First-principles data

CaNiBN (P4/nmm, tetragonal) by a calculation of the electrons' pair interaction (RPA screening on LDA's bands) => screened Coulomb interaction parameter μ 0.16
V2Cr2SiB6 (Cmmm, orthorhombic) by a calculation of the electrons' pair interaction (RPA screening on LDA's bands) => screened Coulomb interaction parameter μ 0.34
Sc2Zr3Te6 (P-31m, trigonal) by a calculation of the electrons' pair interaction (RPA screening on LDA's bands) => screened Coulomb interaction parameter μ 0.31